With DFT-r2SCAN, we obtain for monoclinic CsRb2I3Br6 [C2/m] an average nearest-neighbor distance around Cs (CN = 8) of 3.816 Å and an average nearest-neighbor distance around Rb (CN = 8) of 3.748 Å.